At the DD-RSH-CAM level, Li on In's site in InAlP2 (P-4m2) shows a distance from the Li atom to its nearest neighbour, P (charge 0) of 2.47 Å, a displacement of the Li atom from the lattice site (charge 0) of 0.01 Å, a distance from the Li atom to its nearest neighbour, P (charge -1) of 2.40 Å, a displacement of the Li atom from the lattice site (charge -1) of 0.07 Å, a distance from the Li atom to its nearest neighbour, P (charge -2) of 2.42 Å and a displacement of the Li atom from the lattice site (charge -2) of 0.02 Å.